{"formula": "monoclinic AgIr(SO4)2", "sg": "#12", "case": "free holes", "xc": "r2SCAN + SOC", "Seebeck coefficient at 300 K (doping 1e+18 per cm³) [μV/K]": 746, "Seebeck coefficient at 300 K (doping 1e+19 per cm³) [μV/K]": 547, "Seebeck coefficient at 300 K (doping 1e+20 per cm³) [μV/K]": 349, "Seebeck coefficient at 300 K (doping 1e+21 per cm³) [μV/K]": 151}
{"formula": "monoclinic gallium aluminum telluride (GaAlTe3)", "sg": "#9", "case": "free holes", "xc": "r2SCAN + SOC", "remark": "The undoped crystal's own electrons and holes change the coefficient by 10 μV/K or more up to 10¹⁸ per cm³ at 900 K, and the second set's often at heavier doping and lower temperature too. Those values hang on the gap, and on giving electrons and holes the same relaxation time. r2SCAN usually makes a gap too narrow. HSE06 gives these bands a gap of 1.23 eV", "Seebeck coefficient at 300 K (doping 1e+18 per cm³) [μV/K]": 426, "Seebeck coefficient at 300 K (doping 1e+19 per cm³) [μV/K]": 238, "Seebeck coefficient at 300 K (doping 1e+20 per cm³) [μV/K]": 101, "Seebeck coefficient at 300 K (doping 1e+21 per cm³) [μV/K]": 42}
{"formula": "B1 sodium hydride", "case": "free holes", "xc": "r2SCAN + SOC", "Seebeck coefficient at 300 K (doping 1e+18 per cm³) [μV/K]": 750, "Seebeck coefficient at 300 K (doping 1e+19 per cm³) [μV/K]": 552, "Seebeck coefficient at 300 K (doping 1e+20 per cm³) [μV/K]": 356, "Seebeck coefficient at 300 K (doping 1e+21 per cm³) [μV/K]": 177}
{"formula": "orthorhombic titanium platinum silicide (TiPtSi)", "sg": "#62", "case": "electrons as charge carriers", "xc": "r2SCAN + SOC", "remark": "The undoped crystal's own electrons and holes change the coefficient by 10 μV/K or more up to 10²⁰ per cm³ at 300 K, up to 10²¹ at 600 K and up to 10²¹ at 900 K, and the second set's often at heavier doping and lower temperature too. Those values, of which some even have their sign reversed, hang on the overlap, and on giving electrons and holes the same relaxation time. HSE06 gives these bands no gap", "Seebeck coefficient at 300 K (doping 1e+18 per cm³) [μV/K]": 32, "Seebeck coefficient at 300 K (doping 1e+19 per cm³) [μV/K]": 30, "Seebeck coefficient at 300 K (doping 1e+20 per cm³) [μV/K]": 16, "Seebeck coefficient at 300 K (doping 1e+21 per cm³) [μV/K]": -36}
{"formula": "Mg3WO6", "sg": "P21/c", "case": "holes", "xc": "r2SCAN + SOC", "Seebeck coefficient at 300 K (doping 1e+18 per cm³) [μV/K]": 725, "Seebeck coefficient at 300 K (doping 1e+19 per cm³) [μV/K]": 527, "Seebeck coefficient at 300 K (doping 1e+20 per cm³) [μV/K]": 332, "Seebeck coefficient at 300 K (doping 1e+21 per cm³) [μV/K]": 152}
{"formula": "β-zinc(II) oxalate", "case": "electrons as charge carriers", "xc": "r2SCAN + SOC", "Seebeck coefficient at 300 K (doping 1e+18 per cm³) [μV/K]": -745, "Seebeck coefficient at 300 K (doping 1e+19 per cm³) [μV/K]": -547, "Seebeck coefficient at 300 K (doping 1e+20 per cm³) [μV/K]": -350, "Seebeck coefficient at 300 K (doping 1e+21 per cm³) [μV/K]": -164}
{"formula": "orthorhombic Mg2OS", "sg": "#59", "case": "free holes", "xc": "r2SCAN + SOC", "Seebeck coefficient at 300 K (doping 1e+18 per cm³) [μV/K]": 615, "Seebeck coefficient at 300 K (doping 1e+19 per cm³) [μV/K]": 417, "Seebeck coefficient at 300 K (doping 1e+20 per cm³) [μV/K]": 219, "Seebeck coefficient at 300 K (doping 1e+21 per cm³) [μV/K]": 48}
{"formula": "Ca3(PO4)2", "sg": "R-3m", "case": "holes", "xc": "r2SCAN + SOC", "Seebeck coefficient at 300 K (doping 1e+18 per cm³) [μV/K]": 736, "Seebeck coefficient at 300 K (doping 1e+19 per cm³) [μV/K]": 538, "Seebeck coefficient at 300 K (doping 1e+20 per cm³) [μV/K]": 342, "Seebeck coefficient at 300 K (doping 1e+21 per cm³) [μV/K]": 161}
{"formula": "trigonal K2Pb2Ge2O7", "sg": "#147", "case": "free holes", "xc": "HSE06 + SOC", "Seebeck coefficient at 300 K (doping 1e+18 per cm³) [μV/K]": 682, "Seebeck coefficient at 300 K (doping 1e+19 per cm³) [μV/K]": 484, "Seebeck coefficient at 300 K (doping 1e+20 per cm³) [μV/K]": 286, "Seebeck coefficient at 300 K (doping 1e+21 per cm³) [μV/K]": 100}
{"formula": "tetragonal platinum(II) sulfate", "sg": "#84", "case": "electrons as charge carriers", "xc": "HSE06 + SOC", "remark": "The electrons are so heavy that they may hop rather than move in bands, which the calculation assumes", "Seebeck coefficient at 300 K (doping 1e+18 per cm³) [μV/K]": -755, "Seebeck coefficient at 300 K (doping 1e+19 per cm³) [μV/K]": -556, "Seebeck coefficient at 300 K (doping 1e+20 per cm³) [μV/K]": -359, "Seebeck coefficient at 300 K (doping 1e+21 per cm³) [μV/K]": -170}
{"formula": "rhombohedral potassium zinc arsenide (K4ZnAs2)", "sg": "#166", "case": "electrons as charge carriers", "xc": "HSE06 + SOC", "Seebeck coefficient at 300 K (doping 1e+18 per cm³) [μV/K]": -320, "Seebeck coefficient at 300 K (doping 1e+19 per cm³) [μV/K]": -141, "Seebeck coefficient at 300 K (doping 1e+20 per cm³) [μV/K]": -38}
{"formula": "Sc3IrO6", "sg": "R-3", "case": "holes", "xc": "HSE06 + SOC", "remark": "The holes are so heavy that they may hop rather than move in bands, which the calculation assumes", "Seebeck coefficient at 300 K (doping 1e+18 per cm³) [μV/K]": 793, "Seebeck coefficient at 300 K (doping 1e+19 per cm³) [μV/K]": 594, "Seebeck coefficient at 300 K (doping 1e+20 per cm³) [μV/K]": 396, "Seebeck coefficient at 300 K (doping 1e+21 per cm³) [μV/K]": 195}